thallium bismuth bromide TlBiBr4 (C2/c, no. 15) by r²SCAN shifted to the HSE06 gap+SOC -> calculated absorption edge offset above Eg 0.15 eV, optical absorption edge at 10 μm⁻¹ (direct transitions only) 2.96 eV, 589 nm absorption coefficient due to k-conserving transitions 0.00 per μm, theoretical maximum power conversion efficiency of a 0.5 μm thick solar cell from direct absorption 7.7 %
cadmium aluminum oxide CdAl4O7 (C2/c, no. 15) by GW (G0W0 from r²SCAN) -> calculated minimum vertical gap between the valence and conduction bands 6.15 eV, QP weight at the VBM 0.79, Z_CBM 0.86, calculated Eg (with SOC) 6.13 eV, calculated lowest direct bandgap including spin-orbit interaction 6.15 eV
intermetallic NiPd2Pt6 (C2/m, no. 12) by r2SCAN -> density of states at the Fermi level with spin-orbit coupling 1.23 per eV per atom
Au2Am(SO4)4 (C2/m, no. 12) by r2SCAN -> calculated energy gap 0.57 eV